Calculated properties

compound	symmetry	method	theoretical largest E$_{g}$ near the Fermi energy [eV]	theoretical energy of the lowest unoccupied state relative to the highest occupied state [eV]
ordered Ga$_{0.5}$Al$_{0.5}$As$_{0.25}$Sb$_{0.75}$	R3m, No. 160	r2SCAN	0.719	0.719